First-principles data

| Crystal | Case | Functional | Remark | Result |
|---|---|---|---|---|
| amorphous 3:1:1 indium-gallium-zinc oxide | O atom (bonded to 3 In and 1 Zn; 3.29 Å from the defect) at an O vacancy (charge 0; the missing O was bonded to 2 In and 1 Ga; nearest metals In at 1.6 Å, Ga at 1.7 Å, In at 2.2 Å, In at 3.1 Å and Zn at 3.5 Å) | DFT-r2SCAN | not checked against measurements; a learned potential made the glass; with the core hole its sign may differ | initial-state chemical shift of the O 1s binding energy from its mean in the defect-free film 0.10 eV; O 1s BE shift (initial state only, same atom, defective minus pristine) -0.29 eV |
| amorphous Ga-Zn oxide (Ga:Zn = 2:1) | metal with a share of the trapped electrons at an O vacancy holding one H (charge -1; with two electrons trapped on metals) | HSE06 ΔSCF on r²SCAN geometries | not checked against measurements; a learned potential made the glass; without the cell's charged background, about 0.2 eV higher per unit of positive charge; some sites may ionize in a larger cell; some sites include a lasting rearrangement of the glass | ΔE_B(Zn 2p) relative to the Zn average in the defect-free film (mean of 11 sites where the atom is Zn) -0.16 eV; Zn 2p CLS (min. of 11 Zn sites, site BE minus average Zn BE in the defect-free film) -0.77 eV; highest zinc 2p binding-energy shift among the 11 sites occupied by zinc, with that element's mean in the defect-free film taken as zero 0.28 eV |
| β-Si₃N₄(0001) with surface densities of 6.0 NH₂/nm² and 6.0 NH/nm² | etch step (*N)2SiF2 + HF(g) + HF(g) → (*N)SiF3 + *NH + HF(g) (HF breaking the Si-N back bond, with a second HF as the proton's relay; once the site has reacted with 1 HF; the site also has a dative bond to *NH2), 1.50 nm² surface cell | transition-state theory on ωB97M-V//r²SCAN+rVV10 | r2SCAN+rVV10 missed its lab check on barriers; a barrierless path may exist; a higher saddle may lie on the way; a lower path may exist; the saddle covers only a later part of the step | log10 of the unimolecular rate constant in s⁻¹ at 25 °C, adsorbed state to transition state -5.9; log10 of the unimolecular rate constant in s⁻¹ at 250 °C, adsorbed state to transition state 2.0; log10 of the unimolecular rate constant in s⁻¹ at 600 °C, adsorbed state to transition state 6.3 |
| amorphous 1:3:6 indium-gallium-zinc oxide | O atom (bonded to 3 Ga at 1.84 to 1.93 Å), defect-free quenched configuration #6 | DFT-r2SCAN | such values missed their lab check; a learned potential made the glass | ¹⁷O C_Q 4.91 MHz; η (EFG) 0.07 |